When one Kr atom in a-SiO2 (normal density, bond-switching model) (at the transition state in the bottleneck of one simulation cell, within a ring of 8 Si and 8 O, centered 2.04 Å from the nearest atom of the unperturbed glass, shortest contact Kr···O 2.70 Å) is calculated with r2SCAN+rVV10 (remark: the glass is a bond-switching model), the harmonic wavenumber of the guest with the glass held still (highest mode) is 190 cm-1 and the harmonic wavenumber of the guest with the glass held still (2nd highest mode) is 90 cm-1.